r2SCAN meta-GGA predicts that intermetallic W2Ir4CuNi in P4/nmm has a density of 18.79 g/cm³, a mean distance to the nearest neighbour of 2.674 Å, a lattice constant a of 3.892 Å, a lattice constant c of 14.69 Å and a mean distance from the Ir site to its 12 nearest neighbours of 2.701 Å.